Simulation summary

With PBEsol, we obtain for Ti2ZrSnO8 (space group I-4) (-2.4% uniaxial strain along [001]) (remark: doubtful) a CBM effective mass of 3.33 m_e.

With RPBE, we obtain for orthorhombic CuSn₄ (space group Ccce, orthorhombic) ((001) in-plane biaxial strain of -1%) (remark: doubtful) a DOS near E_F (about ±0.2 eV) of 0.442 states/eV per atom.